Calculated properties

r2SCAN meta-GGA run on SrVSbO6 [Cm] (remark: doubtful) finished: hole mass (harmonic mean over directions) = 2.376 m_e
r2SCAN meta-GGA run on low-temperature triclinic IrTe2, As_{Te} (site 3 of 5), 1 out of 30 finished: lattice constant a = 3.978 Å, lattice constant b = 6.814 Å, lattice constant c = 14.59 Å, mean distance from the doped site to its 3 nearest neighbours = 2.484 Å, change in volume per atom = -0.682 %
DFT-LDA run on ordered Cs0.5Rb1.5LiSb [Pm] (remark: doubtful: it includes the strain energy of another functional's geometry) finished: energy of formation = -0.50 eV per atom
r2SCAN meta-GGA run on TaNb2WP4 [Pmm2], Hf_{Nb} (site 2 of 2), 1 out of 8 finished: lattice constant a = 3.302 Å, lattice constant b = 3.328 Å, lattice constant c = 11.35 Å, mean distance from the doped site to its 6 nearest neighbours = 2.564 Å, change in volume per atom = 0.738 %
HSE06 hybrid DFT run on AgCu2Al4 [R-3m] finished: density of states within about 0.2 eV of the Fermi level = 0.236 states/eV per atom
r2SCAN meta-GGA run on Ba5Hf4S13 [I4/mmm], Ca substituting for Ba (site 2 of 3), 1 in 10 finished: lattice constant a = 4.984 Å, lattice constant c = 45.61 Å, change in volume per atom = -0.098 %
HISS run on HgGaTeI, Ge_{Ga} in a sheet, 1 out of 9 finished: calculated widest gap near the Fermi level = 1.236 eV, largest spin moment on one atom = 0.138 μB
DFT (PBEsol) run on Pt5Ni4Cu [P4/mmm], (110)-oriented surface, slab thickness = 3.8 Å finished: work function = 5.51 eV
HSE06 hybrid DFT run on GaAlSb2 [C222], As substituting for Sb, 1 in 16 (remark: doubtful: the cells may differ in a second way, such as a distortion that only some of them made, so their differences needn't come from the stated change) finished: density of states within about 0.4 eV of the Fermi level = 0.312 states/eV per atom
r2SCAN+D3(BJ)-ATM run on TaSn2SSe5 [Cm], sheet, 1 layer finished: density of states within about 0.2 eV of the Fermi level = 0.176 states/eV per atom
r2SCAN meta-GGA run on SrMg2As2 [P-3m1], (11-20)-oriented surface, slab thickness = 8.8 Å finished: calculated smallest direct gap = 1.698 eV
SevenNet-0 (machine-learned potential) run on Ca4MgTe3S2 [Imm2] finished: energy of formation = -1.63 eV per atom